inverse spinel Zn2SnO4 [Imma], at 300 K
functional: r2SCAN
κL: 13 W/mK
lattice thermal conductivity without isotope scattering: 13 W/mK
phonon thermal conductivity for a grain size of 100 nm: 6.2 W/mK
lattice contribution to the thermal diffusivity: 4.5 mm²/s
volumetric specific heat at constant volume: 2.82 MJ/(m³ K)
specific-heat-weighted anharmonic phonon linewidth in percent of frequency: 2.2